First-principles data

According to r2SCAN, a substitutional W impurity at the Ga site in CuAu-I ordered InGaAs₂ in P4̄m2 (an ordered alloy, in its lowest form at each charge) (remark: not checked against measurements) has a relaxation volume (charge +1, Fermi level at the valence band top) of 4.9 Å³, a relaxation volume (charge +1, Fermi level at the conduction band bottom) of 20.3 Å³, a slope of the formation energy with tensile biaxial strain in the (001) plane (charge +1, Fermi level at the valence band top) of -59 meV/% and a slope of the formation energy with tensile strain under uniaxial stress along [100] of the tetragonal cell (charge +1, Fermi level at the valence band top) of -29 meV/%.
At the rev-vdW-DF2//r2SCAN+rVV10 level, the etch step (*Ge)2(*GeH)GeH + HCl(g) → (*Ge)2GeHCl + *GeH2 (HCl breaking the Ge-Ge dimer bond) on Ge(100)-(2×1):H with one H per dimer atom (1.28 nm² cell) (remark: not checked against measurements) shows an adsorption energy before reaction (negative if bound) of -0.15 eV and a reaction energy (from the separated reactants to the product) of -0.52 eV.
At the r2SCAN+rVV10 with HSE06 band edges level, a Mo interstitial in trigonal Te (remark: a lower state may be missing; this method missed its lab check) shows a lowest stable charge of 0.00 e.
At the r2SCAN+rVV10 level, the reaction Zn-O + H2O → Zn-OH + H-O of one molecule with one Zn-O bond in amorphous Zn₂SiO₄ network (at one 2.07 Å bond picked as typical, with the attacked Zn bonded to 5 O, and the leaving O to 1 Si and 3 Zn at angles of 96°, 117° and 121° to the bond) (remark: this method missed its lab check on reaction energies; a learned potential made the glass; other bonds change too; the search is unsure in glasses with a metal) shows a reaction energy (from the free gas and the empty glass, negative if favourable) of 0.17 eV.
According to r2SCAN+rVV10, the reaction B2H6 → H* + B2H5* (dissociative adsorption) on clean W(110) (1.13 nm² cell) (remark: other bonds change too; the saddle covers only a later part of the step) has a zero-point correction to the activation barrier (from the start of the path) of -0.03 eV and a zero-point correction to the transition-state energy (relative to the separated reactants) of -0.14 eV.
At the rev-vdW-DF2 level, Ru(tmm)(CO)3 adsorbed on Ru(10-11) (tmm: trimethylenemethane) (remark: this method missed its lab check on binding energies) shows a harmonic free energy of adsorption at 10 Pa (200 °C) of -2.90 eV, a harmonic free energy of adsorption at 10 Pa (300 °C) of -2.59 eV and a harmonic free energy of adsorption at 10 Pa (400 °C) of -2.28 eV.
According to HSE06, interstitial O in rock-salt MgO (in its lowest form at each charge) (remark: not checked against measurements) has a relaxation volume (charge +1, Fermi level at the valence band top) of 13.5 Å³ and a relaxation volume (charge +1, Fermi level at the conduction band bottom) of 23.8 Å³.
At the r2SCAN-D4//PBE0-D3(BJ) level, the gas-phase reaction GeCl4(NCMe) → GeCl4 + MeCN (NCMe: acetonitrile) (remark: not checked against measurements; a ligand is only loosely held) shows a bond dissociation enthalpy at 298 K of 7.1 kJ/mol.
At the B3LYP-D4/C-PCM level, the oxidation of the Ge-Si bond in the SiGe cluster model Ge(OH)₂F-SiH₃ by aqueous peracetic acid (3 further explicit waters, etchant at 1 mol/L, multistep oxidation) (remark: this method missed its lab check; a lower path may exist; ωB97M-V's barriers for Ge and SiGe are far above those from measured etch rates) shows a Gibbs energy rise at 25 °C (between the two points that set ωB97M-V's barrier) of 64.0 kJ/mol.
According to r2SCAN+rVV10, the reaction O(surface) + 1/2 S2(g) → S(surface) + 1/2 O2(g) on initially clean m-ZrO₂(1̄11) with substitutional S_O at an areal density of 5.3 nm⁻² (1.33 nm² cell) (remark: not checked against measurements) has a mean reaction energy (from zero up to this coverage) of 1.76 eV.
According to ωB97M-V//ωB97X-D3(BJ), gaseous CHF2CHF2 (name: 1,1,2,2-tetrafluoroethane) (remark: the ion is at best metastable) has a C 2p share of the extra electron's orbital in the fragmented anion of 74 %, a F 2p share of the extra electron's orbital in the fragmented anion of 21 %, a share of the extra electron's orbital in the fragmented anion that lies outside the free atoms' occupied shells of 4 % and a root-mean-square radius of the extra electron's orbital in the fragmented anion of 1.3 Å.
According to r2SCAN+rVV10, a free-standing (100) film of 6 cation layers cut from antipolar orthorhombic (Pbca) Hf0.5Zr0.5O2 (indexed on a 10.0 × 5.2 × 5.1 Å cell, Hf and Zr in alternate planes, with 1 × (O replaced by 2 F) on each face per 27 Å² cell) (remark: not checked against measurements; the k-mesh can miss a band edge) has an ionisation energy (mean of both faces) of 8.96 eV, an electron affinity (mean of both faces) of 4.34 eV and a computed band gap (counting any surface states) of 4.62 eV.
According to RPBE ΔSCF on r2SCAN+rVV10 geometries, a surface Co atom (bonded to 7 Si, and to Si of the adsorbate; 0.4 Å below the adsorbate-free surface's top heavy atom) beside reacted SiMe2Cl2 (split into C2H6ClSi (on Co) and Cl (on Co and Si)) on bare CoSi2(111), ending in a Si-Co-Si trilayer (coverage 0.91 per nm²) (remark: its lab check passed, but had no case like this; other products may be lower) has a core-level Co 2p3/2 binding-energy shift (relative to the substrate's own line) of 0.01 eV.
According to r2SCAN-D4//ωB97X-D3(BJ), the gas-phase ion-pair formation e⁻ + MgMeCl → MgCl⁺ + CH3⁻ + e⁻ (remark: not checked against measurements) has a thermochemical threshold energy at 0 K of 10.37 eV.
At the a mean-field microkinetic model on r2SCAN+rVV10//rev-vdW-DF2 (worse than guessing on published processes) level, thermal ALD of RuSi on Ru/Si-terminated CsCl-type RuSi(110) from Ru(acac)3, then SiH4 (doses: 10 Pa for 2 s then 100 Pa for 10 s, with 5 s purges, acac: acetylacetonate) (remark: this model missed its lab check; the model has no sink for the precursor's carbon, so any that stays limits growth; saturation is unsure, as dense layers rebuild the surface; no growth of RuSi, with solid SiO2 favoured; that may be false, as this functional puts deposition too far uphill) shows a net Ru growth per cycle (400 °C) of 0.00 atoms/nm² and a net Si growth per cycle (400 °C) of 0.00 atoms/nm².
At the ωB97M-V/SMD//B3LYP-D4 level, the aqueous cleavage of the Sb-O bond of Sb(OH)2-OSb(OH)2 (a cluster model of the native oxide of a III-V compound of Sb) by HF2⁻ (3 further explicit waters, etchant at 1 mol/L, associative path) (remark: this method missed its lab check) shows a Gibbs energy of the reactant complex relative to the separated reactants (25 °C) of 13.8 kJ/mol, a Gibbs energy of the first transition state relative to the separated reactants (Sb-F forms and H transfer, 25 °C) of 31.1 kJ/mol, a Gibbs energy of the first intermediate relative to the separated reactants (adduct, 25 °C) of 22.2 kJ/mol, a Gibbs energy of the second transition state relative to the separated reactants (2 H transfers, 25 °C) of 34.5 kJ/mol, a Gibbs energy of the second intermediate relative to the separated reactants (adduct, 25 °C) of 18.0 kJ/mol and a Gibbs energy of the product complex relative to the separated reactants (25 °C) of -6.7 kJ/mol.
At the r2SCAN level, an O atom (bonded to 1 In, 1 Ga and 1 Zn; 2.95 Å from the defect) at an O vacancy (charge 0; the missing O was bonded to 3 In and 1 Ga; nearest metals In at 1.8 Å, In at 2.0 Å, In at 2.2 Å, Ga at 2.4 Å and Ga at 3.3 Å) in amorphous form of InGaZnO₄ (remark: not checked against measurements; a learned potential made the glass; with the core hole its sign may differ) shows an initial-state O 1s binding-energy shift (relative to its element's mean in the defect-free film) of -0.24 eV and an initial-state O 1s binding-energy shift (relative to the same atom without the defect) of 0.04 eV.
At the transition-state theory on rev-vdW-DF2//r2SCAN+rVV10 level, the reaction [C2H5O]* + MoCl5 → Cl* + [C2H5O]MoCl4 at a full inhibitor layer of ethanol (bound by EtOH + OH* → C2H5O* + H2O; 5.6 per nm²) on Cu₂O(100) with 5.6 bridging OH/nm² (model of native copper oxide) (1.43 nm² cell, gas at 10 Pa) (remark: not checked against measurements; from a constrained structure, not a true saddle; other bonds change too; with estimated vibrations) shows a log10 of the reverse rate constant in s⁻¹ (400 °C) of 4.3.
At the r2SCAN+rVV10 on rescaled r2SCAN geometries level, the bound H–vacancy pair, with the vacancy on the N site, in trigonal V₂N in P3̄1m (the lowest of the inequivalent N sites, H next to 6 V) (remark: not checked against measurements) shows a binding energy of interstitial H to the vacancy (positive if they attract, without zero-point energy) of 0.61 eV and a binding energy of interstitial H to the vacancy (positive if they attract, with zero-point energy from r2SCAN) of 0.60 eV.
According to r2SCAN, an O atom (bonded to 4 In; 3.61 Å from the defect) at an O vacancy holding two H (charge +2; as one H on metal and a hydroxyl; the missing O was bonded to 2 In and 2 Zn; nearest metals In at 2.0 Å, Zn at 2.2 Å, In at 2.4 Å, Zn at 2.7 Å and Zn at 3.1 Å) in amorphous In-Ga-Zn oxide (In:Ga:Zn = 3:1:1) (remark: such values missed their lab check; a learned potential made the glass) has a quadrupole coupling C_Q of ¹⁷O of 2.16 MHz and a field-gradient asymmetry η of 0.14.
At the LAK level, F on O's site in a stack of amorphous SiO2 between TiN(001) electrodes with 1.7 more O per nm² (2.0 Å from the electrode's outer plane at interface 1, at a site bonded to 2 Si + 1 Ti, 8.6×10¹³ per cm²) (remark: one site in one model; not checked against measurements) shows a formation energy at the electrode's Fermi level (against F2 molecules and O2 molecules) of 0.46 eV.
At the PBE0-D3(BJ)/SMD//B3LYP-D4 level, the aqueous cleavage of the Si-Ge bond of Si(OH)3-GeH3 (a cluster model of SiGe) by HF2⁻ (3 further explicit waters, etchant at 1 mol/L, associative path) (remark: this method missed its lab check; the change with temperature is unreliable; ωB97M-V's barriers for Ge and SiGe are far above those from measured etch rates) shows a log10 of the Eyring rate per bond in s⁻¹ (80 °C, 1 mol/L of etchant) of 4.3.
At the binary-encounter-Bethe (BEB) theory on Hartree-Fock orbitals with an ωB97M-V threshold level, gaseous Zn(NEtMe)2 (name: bis(ethylmethylamido)zinc) (remark: not checked against measurements) shows a total electron-impact ionization cross section at 50 eV of 22.2 Å², a total electron-impact ionization cross section at 70 eV of 23.7 Å², a total electron-impact ionization cross section at 100 eV of 23.3 Å², a total electron-impact ionization cross section at 200 eV of 19.0 Å², a total electron-impact ionization cross section at 500 eV of 11.5 Å² and a total electron-impact ionization cross section at 1000 eV of 7.09 Å².
According to HSE06, V_O + F near the interface of a-Al₂O₃ on a-InGaZnO₄ (6.6 Å into the amorphous InGaZnO4 from interface 2) (remark: one site in one model; a lower structure may be missing; not checked against measurements) has a passivation reaction energy (negative if exothermic) exchanging atoms with F2 molecules (Fermi level at mid-gap of amorphous InGaZnO4) of -2.87 eV and a passivation reaction energy (negative if exothermic) from HF, releasing 1/2 H2 (Fermi level at mid-gap of amorphous InGaZnO4) of 0.04 eV.
At the binary-encounter-Bethe (BEB) theory on Hartree-Fock orbitals with an ωB97M-V threshold level, gaseous SiF3(NHMe) (name: trifluoro(methylamino)silane) (remark: not checked against measurements) shows a peak total electron-impact ionization cross section of 9.40 Å² and an electron energy at the peak of the ionization cross section of 100 eV.
At the r2SCAN+rVV10 level, CF₄/a-Al₂O₃ (7.2 F nm⁻²) (coverage 0.90 per nm², intact) (remark: one small patch, and a learned potential made the glass; the surface is metastable, as it has a lower form) shows a net Bader charge on the adsorbate of -0.01 e and a vacuum level shift on adsorption of -0.41 eV.
At the PBEsol on r2SCAN+rVV10 geometries level, a t-HfO₂ (100) slab in vacuum (P42/nmc, 8 cation layers) (indexed on a 3.6 × 3.6 × 5.2 Å cell, with 3 H2O taken up on each face per 37 Å² cell) (remark: not checked against measurements; it may have no barrier to the lower form; some molecules are loosely bound and turn easily; sensitive to the arrangement of H; only metastable) shows a magnitude of the difference between its faces' vacuum levels of 0.01 eV.
According to PBEsol on HSE06 geometries, a W interstitial in wurtzite GaN in P6₃mc (charge +3, spin 1/2, about Cs symmetry, nucleus: Ga with 3 N at 1.94 to 1.95 Å, 1 W at 2.40 Å and 5 Ga at 2.48 to 2.56 Å, part of the defect, 2.4 Å from the atom with the most spin) has a quadrupole coupling eQVzz/h of ⁶⁹Ga of -36.1 MHz and a net spin on the atom (in its Voronoi cell) of -0.010 electrons.
At the LAK on r2SCAN geometries level, an O atom (bonded to 4 Zn; 2.95 Å from the defect) at an O vacancy holding one H (charge +1; as H on metal; the missing O was bonded to 1 Ga and 2 Zn; nearest metals Ga at 1.8 Å, Zn at 1.9 Å, Zn at 2.3 Å, Zn at 2.6 Å and Ga at 3.3 Å) in In-Ga-Zn oxide (amorphous, 1:3:6 metal atomic ratio) (remark: such values missed their lab check; a learned potential made the glass) shows a quadrupole coupling C_Q of ¹⁷O of 2.31 MHz.
According to ωB97X-D3(BJ), gaseous SeO3 (name: selenium trioxide) has a Hirshfeld charge on the Se atom of 0.80 e and a Hirshfeld charge on each O atom of -0.27 e.
According to r2SCAN with a full core hole, an O atom (neighbours Zn at 1.92 Å (which has 4 O), In at 2.04 Å (6 O), In at 2.06 Å (6 O)) in In-Ga-Zn oxide (amorphous, 5:1:3 metal atomic ratio) (defect-free, quenched sample 4, 1 eV broadening, energy scale calibrated to ZnO's measured peak) (remark: such values missed their lab check; a learned potential made the glass) has an onset of the O K-edge absorption (where the cross-section reaches 0.25 Mb) of 531.43 eV, a centroid of the O K-edge absorption (over 528 to 548 eV) of 538.49 eV, a peak energy of the O K-edge absorption (1st of 2 peaks) of 533.0 eV and a peak energy of the O K-edge absorption (2nd of 2 peaks) of 537.2 eV.
According to B2GP-PLYP-D3(BJ)//ωB97X-D3(BJ), the gas-phase dissociative electron attachment e⁻ + TaEtCl2 → TaCl2 + C2H5⁻ (remark: not checked against measurements; a ground state's spin is unsure) has a thermochemical threshold energy at 0 K of 3.22 eV.